gaseous GaMe2Et, name: ethyldimethylgallium
functional: ωB97M-V//ωB97X-D3(BJ)
C 2p contribution to the orbital from which the electron is removed in vertical ionisation: 71 %
H 1s contribution to the orbital from which the electron is removed in vertical ionisation: 12 %
Ga 4p contribution to the orbital from which the electron is removed in vertical ionisation: 10 %
rms radius of the hole orbital for vertical ionization: 2.0 angstrom

Si dangling bond (backed by two Si and one O) near the interface of SiO2 on Si(001) under 1.5% biaxial compression, 0.8 Å from interface 2 on the Si side
functional: DFT (r2SCAN)
remark: one site in one model; shallow levels aren't counted
preferred charge state for a Fermi level at the Si valence-band edge: 1 e
stable charge state at the Si CBM: 0.00 e

2H-MoSe2 (P63/mmc) with Nb on 2% of the Mo sites (3.2×10²⁰ cm⁻³), bulk layered crystal, periodic array of neutral dopants, at the undoped r2SCAN+rVV10 lattice, no spin-orbit coupling
functional: LAK on r2SCAN+rVV10 geometries
remark: the same calculation in HSE06 missed its lab check
calculated band-gap change ΔEg for jellium hole doping of the pure host to the same carrier concentration: 0.001 eV
optical effective mass m*_opt of the dopant-free host with as many holes and a uniform neutralizing background: 0.945 mₑ
unscreened free-carrier plasma energy of the dopant-free host under p-type jellium doping to the same carrier concentration: 0.686 eV

diamond cubic Si (space group Fd-3m), interstitial N
functional: DD-RSH-CAM
remark: a lower state may be missing; this method missed its lab check
highest thermodynamically stable charge state: 1 e
q_min (lowest stable charge state): -1 e

O-site N dopant in low-density a-InGaZnO4 (5.53 g/cc), oxygen position formerly bound to one zinc (1.96 Å) and two indium atoms (2.05, 2.07 Å)
functional: hybrid DFT (HSE06)
remark: a learned potential made the glass; not checked against measurements, and a related check on crystals missed; a single hole may be bound too weakly; one site in one model
(1-/0) level's depth below the conduction band minimum: 0.59 eV
(1-/0) level relative to the valence band maximum: 1.78 eV

α-quartz SiO2, C–O complex (C_Si–O_i), charge -1, spin 1/2, about C1 symmetry, nucleus: Si with 4 O at 1.58 to 1.63 Å, 3.59 Å from the atom with the most spin
functional: r2SCAN on HSE06 geometries
remark: this charge is never the stable one
local spin population from Voronoi analysis: 0.001 electrons

ferroelectric LiNbO3 (space group R3c, No. 161), Ta substitutional on Li (Ta_Li)
functional: r2SCAN with HSE06 band edges + a polaron self-interaction correction
remark: a charge may not be stable
zero-phonon line energy E_ZPL for capture of a hole by the defect with charge +3: 4.08 eV
Franck-Condon shift dFC for capture of a hole by a center of charge +3: 0.81 eV
avg. phonon energy (h⁺ capture at q = +3): 91 meV
lower bound on the electron–phonon coupling strength (Huang–Rhys S) for hole capture at defect charge +3: 8.9
classical barrier for nonradiative hole capture in charge state +3: 3.32 eV
emission FWHM at 300 K for hole capture in charge state +3: 0.66 eV

polar o-HfO2 with 6.25% of the cations replaced by Si, (111)-oriented film at -1% epitaxial strain, biaxial, one Hf30Si2O64 special quasirandom structure, uniform switching through the Pbcm phase, oxygen ions passing through the cation planes
functional: r2SCAN+rVV10
anion switching displacement relative to the cations (mean): 0.818 angstrom
effective charge per anion over the polarization reversal path: -2.04 e

polar orthorhombic (Pca21) HfO2, (001) epitaxial film, in-plane biaxial strain +3%
functional: r2SCAN+rVV10
cell volume divided by the number of cation sites: 34.57 Å³
avg. polar displacement of anions vs. ideal fluorite lattice sites: 0.248 angstrom
average in-plane stress (positive = tensile, negative = compressive): 12.2 GPa

amorphous In-Ga oxide (In:Ga = 3:1), O atom (bonded to 3 In at 2.11 to 2.19 Å), defect-free, quenched sample 3
functional: DFT (r2SCAN)
remark: such values missed their lab check; a learned potential made the glass
¹⁷O quadrupolar coupling constant C_Q: 4.51 MHz
asymmetry parameter of the nuclear quadrupole interaction: 0.73

gaseous Ir(Me-amd)2⁺, singlet, cation of: bis(N,N'-dimethylacetamidinato)iridium
functional: B2GP-PLYP-D3(BJ)//ωB97X-D3(BJ)
remark: a ground state's spin is unsure
singlet–triplet electronic energy gap (ET − ES): 0.40 eV

thermal ALD, film: Al3Ta, starting surface: Al3Ta(110), Al-terminated, pulse sequence: TaCl5, AlH(CH3)2, doses: 10 Pa for 2 s then 100 Pa for 10 s, with 5 s purges
functional: a mean-field microkinetic model on optB88-vdW//rev-vdW-DF2 (worse than guessing on published processes)
remark: this model missed its lab check; saturation is unsure, as dense layers rebuild the surface; the cycles deposit an excess of the co-reactant's metal, off the film's composition; the amount may depend on the film's assumed reach; the co-reactant alone keeps depositing its own metal
net Al loading per cycle at T = 300 °C: 68 atoms/nm²
net Ta loading per cycle at T = 300 °C: 10 atoms/nm²
net Al loading per cycle at T = 400 °C: 4000 atoms/nm²
net Ta loading per cycle at T = 400 °C: 16 atoms/nm²